Simulation summary

* ZnAlSbSe in Pmn21, (010) surface: r2SCAN+rVV10 specific surface energy 0.5 J/m^2
* FeAlGe in #107, (110) surface plane: r²SCAN specific surface energy 1.0 J/m^2
* TaW₂B in #141, (110) surface plane: r²SCAN specific surface energy 3.5 J/m^2
* K₄Zn₇Sn₆Sb₁₀ in #160, (11-20) surface plane: r²SCAN specific surface energy 0.5 J/m^2
* LiIn3GaP3TeS in Imm2, (001) surface: r2SCAN+rVV10 specific surface energy 0.5 J/m^2
* La₂BiSbO₄Se₂ in #38, (013) surface plane: r²SCAN specific surface energy 0.7 J/m^2
* MgPt2Be2 in P42/mnm, (310) surface: GGA-PBEsol specific surface energy 1.8 J/m^2
* Na₄(CN)₂(CN₂) in #122, (112) surface plane: r²SCAN (remark: perhaps lowered by a distortion) specific surface energy 0.2 J/m^2
* ScSbS3 in Pnma, (100) surface: r²SCAN specific surface energy 0.5 J/m^2
* La3Ti2Ge2Si2N11 in Pba2, (111) surface: r²SCAN specific surface energy 1.6 J/m^2
* Ti₅MoGa₂H₂ in #123, (001) surface plane: r²SCAN specific surface energy 2.1 J/m^2
* monoclinic NiP₂ in #15, (100) surface plane, spin-unpolarized: r²SCAN specific surface energy 0.9 J/m^2
* Hf₃V₄N₈ in #194, (10-10) surface plane: r²SCAN specific surface energy 2.3 J/m^2
* Y₃Zn₂Al₂Si₄As in #160, (0001) surface plane: r²SCAN specific surface energy 1.0 J/m^2
* LaInBiAs in #11, (001) surface plane: r2SCAN+rVV10 (remark: perhaps lowered by a distortion) specific surface energy 0.8 J/m^2
* BaW₆Te₆ in #174, (12-30) surface plane: r2SCAN+rVV10 specific surface energy 0.4 J/m^2
* ordered Ga₀.₂₅Al₀.₇₅As in #186, (11-20) surface plane: r2SCAN+rVV10 specific surface energy 0.9 J/m^2
* Sr₆CBi₂ in #225, (331) surface plane: r²SCAN specific surface energy 0.6 J/m^2
* SrCu₂Ga₈ in #139, (102) surface plane: r²SCAN specific surface energy 0.9 J/m^2
* ordered Ta₀.₅Nb₀.₅As in #44, (015) surface plane: r2SCAN+rVV10 specific surface energy 2.4 J/m^2
* AgSi₂As₃ in #36, (010) surface plane: r2SCAN+rVV10 specific surface energy 0.6 J/m^2
* HfPd₂Au₃ in #123, (001) surface plane: r²SCAN specific surface energy 0.8 J/m^2
* C40 TaSi₂, (10-12) surface plane: r²SCAN specific surface energy 2.3 J/m^2
* ScCuAl4 in I4/mmm, (101) surface: r²SCAN specific surface energy 1.5 J/m^2